First-principles data

When SrIrGa3Al in Pmma is calculated with r²SCAN, the ωp is 3.87 eV, the rms band velocity at the Fermi level is 6.72 ×10⁵ m/s, the ρ·λ is 23.3 ×10⁻¹⁶ Ω m², the minimum plasma energy ħω_p is 3.20 eV, the maximum plasma frequency is 4.43 eV and the electrical resistivity times electron mean free path (ρ·λ) for transport along the best axis is 18.6 ×10⁻¹⁶ Ω m².

We ran r²SCAN on GaPd5 in Cmmm, no. 65 and found that its ωp is 4.74 eV, its rms band velocity at the Fermi level is 3.77 ×10⁵ m/s, its ρ·λ is 10.1 ×10⁻¹⁶ Ω m², its minimum plasma energy ħω_p is 3.97 eV, its maximum plasma frequency is 5.55 eV and its electrical resistivity times electron mean free path (ρ·λ) for transport along the best axis is 7.31 ×10⁻¹⁶ Ω m².